Computed values

crystal & symmetry & method & result & observed \\
\hline
Cs2AuCuSe2 & C2/m & PET-OMAD-S (machine-learned potential) & Voigt–Reuss–Hill shear modulus 6.50 GPa; Hill-averaged Young's modulus 17.13 GPa; Poisson's ratio ν$_{H}$ in the Hill approximation 0.318; longitudinal sound speed in the polycrystalline material 2.170 km s⁻¹; S-wave velocity of the polycrystalline material 1.120 km s⁻¹; Debye temperature from elastic constants 112.5 K & - \\
trigonal Sr$_{2}$LaFe$_{3}$O$_{9}$ (strontium lanthanum iron oxide) & P$\bar{3}$m1 & HSE06 hybrid DFT & largest atomic spin magnetic moment 3.894 μB & Sr2LaFe3O9 (phase not stated): ordered moment 2.8 μB (for Fe, Fe5+ site, charge-ordered state, approximate, neutron diffraction) \\